Simulation summary

Task: estimate the r²SCAN result for Cr3VC4 (space group Pmmm, #47).
Answer: theoretical E_gap 0.0 eV

Q: What does HSE06 give for an atomically thin sheet of gallium selenide?
A: The theoretical E_gap is 3.1 eV.